{"formula": "carborundum", "sg": "P63mc", "case": "boron interstitial at the 30-degree Si-core basal-plane Shockley partial, 4H polytype, Burgers vector 1/3⟨1-100⟩, line along ⟨11-20⟩, glide plane (0001), core structure: glide set, with its core atoms paired along the line, one defect per 12.3 Å of line", "xc": "r2SCAN", "distance from B to its nearest atom (in the bulk, charge +1) [Å]": 1.74, "Löwdin charge of B (in the bulk, charge +1) [e]": -0.25}